Within GGA-PBEsol, FeCo$_3$Ni$_8$ (P-31m) is found to have a lowest optical phonon at the zone centre (negative if imaginary) of 109.4 cm⁻¹. TaVSi (Pnma) was studied in GGA-PBEsol, where its lowest optical phonon at the zone centre (negative if imaginary) equals 103.7 cm⁻¹. Sc$_4$RhPd$_2$Ag (R-3m) was studied in SevenNet-0 (machine-learned potential), where its lowest optical phonon at the zone centre (negative if imaginary) equals 22.98 cm⁻¹. KInO$_2$ (P6$_3$/mmc) was studied in GGA-PBEsol, where its lowest optical phonon at the zone centre (negative if imaginary) equals 52.68 cm⁻¹. Within PET-OMat-S (machine-learned potential), HfZrN$_2$ (P6$_3$/mmc) is found to have a lowest optical phonon at the zone centre (negative if imaginary) of 80.72 cm⁻¹. Ti3W4 (R-3m) was studied in PET-OMAD-S (machine-learned potential), where its lowest optical phonon at the zone centre (negative if imaginary) equals 108.5 cm⁻¹. PdAu4Al (Amm2) was studied in EAM (force field), where its lowest optical phonon at the zone centre (negative if imaginary) equals 72.45 cm⁻¹. Y2Nb2C3 (C2/m) was studied in GGA-PBEsol, where its lowest optical phonon at the zone centre (negative if imaginary) equals 149.2 cm⁻¹.